The substitutional-interstitial Ti-H pair (Ti on the Al site) in Al (Fm-3m) (108-site cell, d_pair = 1.79 Å, 4 host neighbors in common, CN(H–Al) = 5) was studied in RPBE on rescaled r²SCAN geometries (remark: not checked against measurements; takes r2SCAN's k-mesh correction, which is too large for this functional), where its binding energy (positive if they attract) equals 0.245 eV.
individual Pb atom on a substrate-free, vacancy-free h-BN single layer was studied in HSE06+rVV10 on r²SCAN+rVV10 geometries (remark: the same calculation in r2SCAN+rVV10 missed its lab check), where its binding energy (at its deepest site, against the free atom, positive if bound) equals 0.51 eV and its energy relative to the free atom (at the transition state for passing through) equals 10.45 eV.
Within rev-vdW-DF2 on r²SCAN+rVV10 geometries, single V atom on freestanding 1T-HfS2 monolayer with one S vacancy in the top S layer (remark: the same calculation in r2SCAN+rVV10 missed its lab check) is found to have a binding energy (at its deepest site, against the free atom, positive if bound) of 4.27 eV, an energy relative to the free atom (at the transition state for passing through) of -1.63 eV, an energy relative to an adatom on the pristine sheet (at its deepest site) of -0.41 eV and an energy relative to an adatom on the pristine sheet (at the transition state for passing through) of 2.23 eV.
Within RPBE on rescaled r²SCAN geometries, the substitutional-interstitial Ti-C pair (Ti on the Ir site) in Ir (Fm-3m) (supercell of 108 sites, pair distance 4.31 Å, 1 shared host neighbour, C with 6 neighbouring Ir) (remark: not checked against measurements; the interaction reaches far, so further shells and periodic images may matter) is found to have a binding energy (positive if they attract) of 0.093 eV.
Within RPBE on rescaled r²SCAN geometries, the substitutional-interstitial Zn-N pair (Zn on the Cu site) in Cu (Fm-3m) (108 atoms in the defect-free supercell) (remark: not checked against measurements) is found to have a binding energy (of the most stable configuration found, positive if they attract) of 0.010 eV.
Within rev-vdW-DF2 on r²SCAN+rVV10 geometries, one hafnium atom on an unsupported, defect-free monolayer of InSe (remark: the same calculation in r2SCAN+rVV10 missed its lab check; the atom pulls one of the sheet's from its place; a lower state that displaces an atom of the sheet isn't counted) is found to have a binding energy (at its deepest site, against the free atom, positive if bound) of 4.75 eV.
Within r²SCAN+rVV10, one Br atom on free-standing monolayer h-BN with a divacancy (remark: barely checked against measurements) is found to have a binding energy (at its deepest site, against the free atom, positive if bound) of 3.75 eV, an energy relative to ½ Br2 (at its deepest site) of -2.60 eV and an energy relative to an adatom on the pristine sheet (at its deepest site) of -3.23 eV.
Within RPBE on rev-vdW-DF2 geometries, one Ti atom on free-standing monolayer 1H-TaS2 with two S vacancies, one in each face and as close as they can be (remark: the same calculation in r2SCAN+rVV10 missed its lab check) is found to have a binding energy (at its deepest site, against the free atom, positive if bound) of 5.40 eV, an energy relative to the free atom (at the transition state for passing through) of -2.31 eV, an energy relative to an adatom on the pristine sheet (at its deepest site) of 0.39 eV and an energy relative to an adatom on the pristine sheet (at the transition state for passing through) of 3.48 eV.
W adatom on a free-standing 1T-PtSe2 monolayer containing a single top-layer Se vacancy was studied in HSE06+rVV10 on r²SCAN+rVV10 geometries (remark: the same calculation in r2SCAN+rVV10 missed its lab check; a lower state that displaces an atom of the sheet isn't counted), where its binding energy (at its deepest site, against the free atom, positive if bound) equals 5.69 eV.
Within r²SCAN+rVV10, one Pd atom on free-standing pristine monolayer 1T-SnS2 (remark: this method missed its lab check) is found to have a binding energy (at its deepest site, against the free atom, positive if bound) of 3.59 eV, an energy relative to the free atom (at the transition state for passing through) of -1.44 eV, an energy relative to bulk Pd (at its deepest site) of 0.85 eV and an energy relative to bulk Pd (at the transition state for passing through) of 3.00 eV.
Within HSE06+rVV10 on r²SCAN+rVV10 geometries, one Sn atom on free-standing graphene with a six-atom hole (one ring) whose 6 rim atoms are replaced by N (remark: the same calculation in r2SCAN+rVV10 missed its lab check) is found to have a binding energy (at its deepest site, against the free atom, positive if bound) of 4.51 eV and an energy relative to an adatom on the pristine sheet (at its deepest site) of -4.05 eV.
Within RPBE on r²SCAN+rVV10 geometries, one magnesium atom on a suspended hexagonal BN single layer with a four-atom nanopore centred on a missing N site, its three neighbours also missing (remark: the same calculation in r2SCAN+rVV10 missed its lab check) is found to have a binding energy (at its deepest site, against the free atom, positive if bound) of 4.60 eV and an energy relative to an adatom on the pristine sheet (at its deepest site) of -4.65 eV.
one W atom on free-standing monolayer 1H-MoSe2 with two neighbouring empty Se columns was studied in rev-vdW-DF2 on r²SCAN+rVV10 geometries (remark: the same calculation in r2SCAN+rVV10 missed its lab check; a lower state that displaces an atom of the sheet isn't counted), where its binding energy (at its deepest site, against the free atom, positive if bound) equals 7.13 eV and its energy relative to an adatom on the pristine sheet (at its deepest site) equals -5.39 eV.
single Co atom on freestanding GaSe monolayer with one Se vacancy in the top Se layer was studied in r²SCAN+rVV10 (remark: this method missed its lab check), where its binding energy (at its deepest site, against the free atom, positive if bound) equals 5.00 eV, its energy relative to the free atom (at the transition state for passing through) equals -2.24 eV, its energy relative to bulk Co (at its deepest site) equals -0.10 eV, its energy relative to bulk Co (at the transition state for passing through) equals 2.65 eV, its energy relative to an adatom on the pristine sheet (at its deepest site) equals -3.14 eV and its energy relative to an adatom on the pristine sheet (at the transition state for passing through) equals -0.38 eV.
one hydrogen atom on suspended defect-free graphene was studied in rev-vdW-DF2 on r²SCAN+rVV10 geometries (remark: barely checked against measurements), where its binding energy (at its deepest site, against the free atom, positive if bound) equals 0.95 eV and its energy relative to ½ H2 (at its deepest site) equals 1.47 eV.
one Li atom on defect-free freestanding single-layer 1T-PtSe2 was studied in HSE06+rVV10 on r²SCAN+rVV10 geometries (remark: the same calculation in r2SCAN+rVV10 missed its lab check), where its binding energy (at its deepest site, against the free atom, positive if bound) equals 2.00 eV and its energy relative to the free atom (at the transition state for passing through) equals -0.19 eV.